Simulation summary

According to PBEsol+DMFT, full-Heusler TiFe2Si has a largest long-lived d-shell local moment in the paramagnetic state of 0.000 Bohr magnetons and a max. instantaneous d moment of 1.598 Bohr magnetons.
At the PBEsol+DMFT level, Sb substituting for Te (next to 2 Mo and 1 W) in WMo3Se6Te2 (space group Pm) (1 in 4) shows a largest long-lived d-shell local moment in the paramagnetic state of 0.130 Bohr magnetons and a max. instantaneous d moment of 1.769 Bohr magnetons.
At the PBEsol+DMFT level, CoPd3 (space group #166) shows a largest long-lived d-shell local moment in the paramagnetic state of 1.841 Bohr magnetons, a max. instantaneous d moment of 2.038 Bohr magnetons and an effective mass enhancement of 3.302.
According to PBEsol+DMFT, BaCoGa4 (space group #51) has a largest long-lived d-shell local moment in the paramagnetic state of 0.136 Bohr magnetons and a max. instantaneous d moment of 1.373 Bohr magnetons.
According to PBEsol+DMFT, the (100) face of ScNiP (space group #62) (t_film = 6.3 Å) has a largest long-lived d-shell local moment in the paramagnetic state of 0.081 Bohr magnetons, a max. instantaneous d moment of 0.998 Bohr magnetons and an effective mass enhancement of 1.102.
According to PBEsol+DMFT, Na2PbMnBr6 (space group #146) has a largest long-lived d-shell local moment in the paramagnetic state of 4.870 Bohr magnetons and a max. instantaneous d moment of 4.883 Bohr magnetons.
At the PBEsol+DMFT level, Ni2CuIn2 (space group #164) shows a largest long-lived d-shell local moment in the paramagnetic state of 0.069 Bohr magnetons, a max. instantaneous d moment of 0.959 Bohr magnetons and an effective mass enhancement of 1.254.
According to PBEsol+DMFT, the (001) surface of CaNi4Si6 (space group I-42m) (4.2 Å film) has a largest long-lived d-shell local moment in the paramagnetic state of 0.039 Bohr magnetons, a max. instantaneous d moment of 0.948 Bohr magnetons and an effective mass enhancement of 1.113.
According to PBEsol+DMFT, ScRuC2 (space group #129) has a largest long-lived d-shell local moment in the paramagnetic state of 0.142 Bohr magnetons, a max. instantaneous d moment of 1.530 Bohr magnetons and an effective mass enhancement of 1.126.
At the PBEsol+DMFT level, TiIr (space group #123) shows a largest long-lived d-shell local moment in the paramagnetic state of 0.135 Bohr magnetons, a max. instantaneous d moment of 1.569 Bohr magnetons and an effective mass enhancement of 1.123.
At the PBEsol+DMFT level, MoCo5Pt6 (space group #71) shows a largest long-lived d-shell local moment in the paramagnetic state of 1.524 Bohr magnetons, a max. instantaneous d moment of 1.857 Bohr magnetons and an effective mass enhancement of 2.861.
According to PBEsol+DMFT, a film, in (11-20) orientation, of BaPdAs (t ≈ 9 Å, outermost Pd atoms replaced with Co) has a largest long-lived d-shell local moment in the paramagnetic state of 1.786 Bohr magnetons and a max. instantaneous d moment of 1.917 Bohr magnetons.
According to PBEsol+DMFT, the point defect Mn_Fe in Ca2LaFeO6 (space group #148) (sublattice concentration 1/4) (remark: not the ground state) has a largest long-lived d-shell local moment in the paramagnetic state of 2.922 Bohr magnetons and a max. instantaneous d moment of 3.184 Bohr magnetons.
According to PBEsol+DMFT, RuPt3 (space group #123) has a largest long-lived d-shell local moment in the paramagnetic state of 0.282 Bohr magnetons, a max. instantaneous d moment of 1.595 Bohr magnetons and an effective mass enhancement of 1.121.
According to PBEsol+DMFT, Ti9Al4Ga2 (space group Cm) has a largest long-lived d-shell local moment in the paramagnetic state of 0.327 Bohr magnetons, a max. instantaneous d moment of 1.685 Bohr magnetons and an effective mass enhancement of 1.278.
At the PBEsol+DMFT level, Cr4Rh4Ni5 (space group #87) shows a largest long-lived d-shell local moment in the paramagnetic state of 0.911 Bohr magnetons, a max. instantaneous d moment of 2.291 Bohr magnetons and an effective mass enhancement of 1.691.